Calculated properties

[DFT-PBEsol] ordered Mo₀.₂₅W₀.₇₅Co₂ (space group P-4m2): mean density of states in a window of roughly ±0.4 eV centred on EF = 1.586 states/eV per atom, spin polarization near the Fermi level = -5.44 %, largest atomic spin magnetic moment = 0.184 Bohr magnetons
[DFT-PBE] Au1 Ca1 Cr4 (space group P2₁/m): largest atomic spin magnetic moment = 1.700 Bohr magnetons
[rMS-RPBEl] GaPbBi2 (space group Fm-3m): V/N = 28.4 Å^3/atom
[DFT-PBEsol] VMnCoNi (space group Pmmm) (remark: doubtful): mean density of states in a window of roughly ±0.2 eV centred on EF = 0.929 states/eV per atom, ⟨vF⟩ = 2.850 10⁵ m/s, spin polarization near the Fermi level = 6.39 %, largest atomic spin magnetic moment = 1.720 Bohr magnetons, magnetocrystalline anisotropy per atom (positive favours an easy axis over an easy plane) = -0.018 meV atom⁻¹, MAE per unit volume (positive for easy-axis anisotropy) = -0.268 MJ/m³
[SCAN] Nb2 W7 (space group P-3m1) (remark: doubtful: it includes the strain energy of another functional's geometry): formation energy from the elements = -0.03 eV/atom
[DFT-PBEsol] As1 Ru3 (space group Pm-3n): mean density of states in a window of roughly ±0.2 eV centred on EF = 1.664 states/eV per atom
[rev-vdW-DF2] 1T-NbS2 (space group P-3m1): formation energy from the elements = -1.19 eV/atom [lab value: NbS2 (phase not stated): formation enthalpy = -356 kJ/mol (298.15 K)]
[PBEsol+SOC] fluorite-type AmO₂, +0.75% isotropic strain within the (001) plane: largest atomic spin magnetic moment = 4.855 Bohr magnetons, highest atom-resolved orbital moment mL in absolute value = 1.635 Bohr magnetons
[r2SCAN+D3(BJ)] C₂₈H₂₄N₂O₄S₄ (space group P-1), pressurized to 2 GPa: frequency of the lowest Γ-point optical mode (negative values denote imaginary frequencies) = 54.38 cm-1
[DFT-r2SCAN] Al4 Cu1 Ni2 Pt1 (space group P4mm): mean density of states in a window of roughly ±0.2 eV centred on EF = 0.311 states/eV per atom
[BEEF-vdW] ZrV5 (space group Cmmm): mean density of states in a window of roughly ±0.2 eV centred on EF = 1.856 states/eV per atom
[PBEsol+DMFT] Co4 Mo1 Ta1 (space group P-3m1): largest screened d-shell local moment in the paramagnetic phase = 0.443 Bohr magnetons, largest instantaneous d-shell magnetic moment = 1.805 Bohr magnetons, QP mass enhancement = 1.484
[DFT-r2SCAN] Fe4 Ni3 (space group I4/mmm), uniaxial [001] strain of -1.2%: total magnetic moment per atom = 1.88 μB/atom
[vdW-DF-C09] ordered AlI₀.₅Br₀.₅ (space group C2/m): electron band mass = 0.56 m0
[TM] wurtzite AlN, shear strain of +3% between the [1-100] and [11-20] directions: total energy per atom referenced to zero strain = 3.594 meV atom⁻¹, τ_shear = 3.698 GPa
[HSE06+D3(BJ)] Mo3 S3 Se1 Te2 (space group Cm): calculated direct band gap = 1.312 eV